crystal, symmetry, case, theory, remark, ΔE_sub [eV]
TaWMo5 intermetallic, I4mm, "Hf atom occupying a Mo lattice site (Hf_Mo) (site 1 of 5), 1 out of 25", r²SCAN+D3(BJ), -, 0.8
LaPdCuSn2 intermetallic, Cmme, "Co atom occupying a Pd lattice site (Co_Pd), 1 out of 6", DFT-HSE06, -, 1.9
scandium telluride (Sc5Te3), P-31m, "In atom occupying a Sc lattice site (In_Sc) (5-fold site), 1 out of 30", r²SCAN+SOC, doubtful: it includes the strain energy of another functional's geometry, 0.9
Zr3S2Se4, P3m1, "N substituting for Se (site 4 of 4), 1 in 16", PET-OMat-S (machine-learned potential), doubtful: it includes the strain energy of another functional's geometry, 1.1
SnPd7P2Te2, I4/mmm, "As atom occupying a Te lattice site (As_Te), 1 out of 4", DFT (LDA), doubtful: it includes the strain energy of another functional's geometry, 0.6
strontium vanadium oxide (Sr3V2O8), R-3m, "Rh atom occupying a Sr lattice site (Rh_Sr) (10-fold site), 1 out of 6", DFT-r2SCAN, -, 8.7
europium iridium aluminum silicide (EuIrAl4Si2), P4/mmm, "Rh atom occupying an Ir lattice site (Rh_Ir), 1 out of 4", DFT-PBEsol, -, 0.1
gold nickel antimonide (AuNiSb), F-43m, "Ag atom occupying an Au lattice site (Ag_Au), 1 out of 8", DFT-HSE06, -, 0.1
Sr6PtBi2 intermetallic, P-62m, "K atom occupying a Sr lattice site (K_Sr) (11-fold site), 1 out of 18", DFT-HSE06, -, 0.6
ordered Hf0.25Zr0.75P, Pm-3m, "Sb atom occupying a P lattice site (Sb_P) (next to 2 Hf and 4 Zr), 1 out of 16", DFT-PBEsol, -, 2.1
tin platinum selenide (Sn2PtSe6), C2/m, "Cl atom occupying a Se lattice site (Cl_Se) (next to 1 Pt and 2 Sn), 1 out of 18", rev-vdW-DF2, doubtful: it includes the strain energy of another functional's geometry, -0.5
ZrTiPd2Cu2In2, P-4m2, "Pb substituting for In (14-fold site), 1 in 8", DFT-HSE06, doubtful: it includes the strain energy of another functional's geometry, 0.5